Calculations on an O atom (bonded to 1 In, 1 Ga and 1 Zn; 3.75 Å from the defect) at interstitial H (charge +1; as a hydroxyl; nearest metals Ga at 2.5 Å, Zn at 2.5 Å, Zn at 2.5 Å, Zn at 2.6 Å and Ga at 3.0 Å) in amorphous InGaZnO4 with HSE06 on r2SCAN geometries (remark: such values missed their lab check; a learned potential made the glass) yield a quadrupole coupling C_Q of ¹⁷O of -2.83 MHz.